Simulation summary

With DFT-LDA, we obtain for Pr-substituted polar orthorhombic ZrO2 with Pr on 6.25% of cation sites and 1.56% of the O sites vacant to compensate it (zero stress, single Zr30Pr2O63 SQS cell, homogeneous polarization switching with polar and spacer layers interchanged) (remark: the same calculation in r2SCAN+rVV10 missed its lab check; real films switch at far lower fields) an intrinsic switching field from the maximum slope of the energy path, forward of 7.3 MV/cm and an intrinsic switching field from the maximum slope of the energy path, backward of 5.2 MV/cm. Calculations on an O atom (bonded to 2 Ga and 1 Zn; 2.95 Å from the defect) at an O vacancy (charge 0; the missing O was bonded to 2 Ga and 1 Zn; nearest metals Ga at 1.5 Å, Ga at 1.7 Å, Zn at 2.6 Å, Zn at 3.2 Å and Ga at 3.6 Å) in Ga-Zn-O in the amorphous phase (Ga:Zn at. ratio 2:1) with r2SCAN meta-GGA (remark: such values missed their lab check; a learned potential made the glass) yield a ¹⁷O quadrupolar coupling constant C_Q of 5.83 MHz and a η_Q of 0.44.